First-principles data

Calculations on AuCuCd2Pb2 [F222] (+1.5% uniaxial strain along [001]) with PBE yield a calculated band gap of 0.0 eV.